DFT results

compound & space group & case & functional & result \\
\hline
RuAl2 & I4/mmm & (110) surface, 8.9 Å film & PBE & surface energy per unit area 1.7 J/m^2 \\
CePtSi2 & Cmcm & - & MACE-MPA-0 (machine-learned potential) & formation energy -1.0 eV atom⁻¹ \\